Simulation summary

At the r²SCAN level, H-phase Ti2CS shows a net spin moment of 0.00 μB/atom.

According to r2SCAN+rVV10, Sn2AlSe5F in #14 has a net spin moment of 0.00 μB/atom.

According to r²SCAN, Ni2Fe4Y9 in #2 has a net spin moment of 0.00 μB/atom.

At the r2SCAN+U+rVV10 level, TiSbO2(CO3) in Cmcm shows a net spin moment of 0.00 μB/atom.

At the r2SCAN+rVV10 level, V2MgSe4 in #119 shows a net spin moment of 0.57 μB/atom.

At the r²SCAN level, SrBa3O3 in #59 shows a net spin moment of 0.00 μB/atom.

According to r²SCAN, Ga2ScO2 in #14 has a net spin moment of 0.00 μB/atom.

According to r²SCAN, Ga3Cr2Si in #39 has a net spin moment of 0.00 μB/atom.

At the r²SCAN level, Ni3Bi3O11 in #201 (remark: the magnetic order is undecided) shows a net spin moment of 0.06 μB/atom.

At the PBEsol level, BaB5O4 in Pmn21 shows a net spin moment of 0.00 μB/atom.

At the r²SCAN level, Be3Mg2Cs2F12 in #198 shows a net spin moment of 0.00 μB/atom.

At the r2SCAN+rVV10 level, NbWS5 in P21/m shows a net spin moment of 0.00 μB/atom.

According to r2SCAN+rVV10, GeS3 in #12 has a net spin moment of 0.00 μB/atom.

According to r²SCAN, Be2CoH5 in #79 has a net spin moment of 0.00 μB/atom.

According to r²SCAN, KBe2TaO5 in R3m has a net spin moment of 0.00 μB/atom.

At the r²SCAN level, Be3Cr in #221 shows a net spin moment of 0.00 μB/atom.

According to r2SCAN+U+rVV10, Fe18O27·2H2O in #5 has a net spin moment of 0.00 μB/atom.

At the r²SCAN level, ZrGaAuO4 in #129 shows a net spin moment of 0.00 μB/atom.

According to r²SCAN, Rh3Fe2Sr2B4 in #69 has a net spin moment of 0.24 μB/atom.

According to vdW-DF3-opt2, BiAcOS2 in #129 has a net spin moment of 0.00 μB/atom.

According to r²SCAN, BC3N in #156 has a net spin moment of 0.01 μB/atom.

According to r²SCAN, AlSiCN in #33 has a net spin moment of 0.00 μB/atom.

According to r²SCAN, Li3La2V4O12 in Cmmm has a net spin moment of 0.00 μB/atom.

At the r2SCAN+rVV10 level, ScNiSe in #2 (remark: the magnetic order is undecided) shows a net spin moment of 0.08 μB/atom.